1. amorphous Mg70Zn27Ag3: r²SCAN (remark: a learned potential made the glass; this method failed its lab check) thermal conductivity κ at 100 K 5.40 W m⁻¹ K⁻¹, thermal conductivity κ at 150 K 8.06 W m⁻¹ K⁻¹, thermal conductivity κ at 200 K 10.7 W m⁻¹ K⁻¹, thermal conductivity κ at 250 K 13.3 W m⁻¹ K⁻¹, thermal conductivity κ at 400 K 21.1 W m⁻¹ K⁻¹, thermal conductivity κ at 500 K 26.3 W m⁻¹ K⁻¹
2. amorphous Ti64W6B30 (at.%): r²SCAN (remark: a learned potential made the glass; this method failed its lab check) thermal conductivity κ at 600 K 7.92 W m⁻¹ K⁻¹
3. amorphous Ni70W30: r²SCAN (remark: a learned potential made the glass; some cells are partly ordered; this method failed its lab check) thermal conductivity κ at 600 K 11.4 W m⁻¹ K⁻¹
4. amorphous W50Ir40Au10: r²SCAN (remark: a learned potential made the glass; some cells are partly ordered; this method failed its lab check) thermal conductivity κ at 600 K 10.1 W m⁻¹ K⁻¹
5. amorphous W67B33 (at.%): r²SCAN (remark: a learned potential made the glass; this method failed its lab check) thermal conductivity κ at 600 K 9.50 W m⁻¹ K⁻¹
6. amorphous Ti50Cu50: r²SCAN (remark: a learned potential made the glass; this method failed its lab check) thermal conductivity κ at 100 K 1.90 W m⁻¹ K⁻¹, thermal conductivity κ at 150 K 2.67 W m⁻¹ K⁻¹, thermal conductivity κ at 200 K 3.38 W m⁻¹ K⁻¹, thermal conductivity κ at 250 K 4.06 W m⁻¹ K⁻¹, thermal conductivity κ at 400 K 6.11 W m⁻¹ K⁻¹, thermal conductivity κ at 500 K 7.51 W m⁻¹ K⁻¹
7. amorphous Zr61Si39: r²SCAN (remark: a learned potential made the glass; this method failed its lab check) thermal conductivity κ at 100 K 1.54 W m⁻¹ K⁻¹, thermal conductivity κ at 150 K 2.17 W m⁻¹ K⁻¹, thermal conductivity κ at 200 K 2.76 W m⁻¹ K⁻¹, thermal conductivity κ at 250 K 3.34 W m⁻¹ K⁻¹, thermal conductivity κ at 400 K 5.07 W m⁻¹ K⁻¹, thermal conductivity κ at 500 K 6.23 W m⁻¹ K⁻¹
8. amorphous Ni61Au22B17 (at.%): r²SCAN (remark: a learned potential made the glass; the alloy has partly unmixed; this method failed its lab check) thermal conductivity κ at 600 K 17.2 W m⁻¹ K⁻¹
9. amorphous W68Al14Zr6B12 (at.%): r²SCAN (remark: a learned potential made the glass; this method failed its lab check) thermal conductivity κ at 600 K 9.14 W m⁻¹ K⁻¹
10. amorphous W67N33 (at.%): r²SCAN (remark: a learned potential made the glass; this method failed its lab check) thermal conductivity κ at 600 K 7.70 W m⁻¹ K⁻¹
11. amorphous Zr32Cu31Ta19P18 (at.%): r²SCAN (remark: a learned potential made the glass; this method failed its lab check) thermal conductivity κ at 100 K 1.62 W m⁻¹ K⁻¹, thermal conductivity κ at 150 K 2.27 W m⁻¹ K⁻¹, thermal conductivity κ at 200 K 2.88 W m⁻¹ K⁻¹, thermal conductivity κ at 250 K 3.50 W m⁻¹ K⁻¹, thermal conductivity κ at 400 K 5.37 W m⁻¹ K⁻¹, thermal conductivity κ at 500 K 6.64 W m⁻¹ K⁻¹
12. amorphous Ca68Ti20La12 (at.%): r²SCAN (remark: a learned potential made the glass; the alloy has partly unmixed; some cells are partly ordered; this method failed its lab check) thermal conductivity κ at 100 K 2.00 W m⁻¹ K⁻¹, thermal conductivity κ at 150 K 2.87 W m⁻¹ K⁻¹, thermal conductivity κ at 200 K 3.72 W m⁻¹ K⁻¹, thermal conductivity κ at 250 K 4.57 W m⁻¹ K⁻¹, thermal conductivity κ at 400 K 7.12 W m⁻¹ K⁻¹, thermal conductivity κ at 500 K 8.80 W m⁻¹ K⁻¹
13. amorphous Ni57Ta43 (at.%): r²SCAN (remark: a learned potential made the glass; this method failed its lab check) thermal conductivity κ at 100 K 1.93 W m⁻¹ K⁻¹, thermal conductivity κ at 150 K 2.73 W m⁻¹ K⁻¹, thermal conductivity κ at 200 K 3.50 W m⁻¹ K⁻¹, thermal conductivity κ at 250 K 4.26 W m⁻¹ K⁻¹, thermal conductivity κ at 400 K 6.54 W m⁻¹ K⁻¹, thermal conductivity κ at 500 K 8.08 W m⁻¹ K⁻¹
14. amorphous Ti58Ca24W6Si12 (at.%): r²SCAN (remark: a learned potential made the glass; the alloy has partly unmixed; this method failed its lab check) thermal conductivity κ at 600 K 6.76 W m⁻¹ K⁻¹
15. amorphous Zr51Ta19Cu10P20 (at.%): r²SCAN (remark: a learned potential made the glass; this method failed its lab check) thermal conductivity κ at 600 K 8.38 W m⁻¹ K⁻¹
16. amorphous W64Ta24Cu12 (at.%): r²SCAN (remark: a learned potential made the glass; this method failed its lab check) thermal conductivity κ at 100 K 2.14 W m⁻¹ K⁻¹, thermal conductivity κ at 150 K 3.03 W m⁻¹ K⁻¹, thermal conductivity κ at 200 K 3.89 W m⁻¹ K⁻¹, thermal conductivity κ at 250 K 4.73 W m⁻¹ K⁻¹, thermal conductivity κ at 400 K 7.26 W m⁻¹ K⁻¹, thermal conductivity κ at 500 K 8.97 W m⁻¹ K⁻¹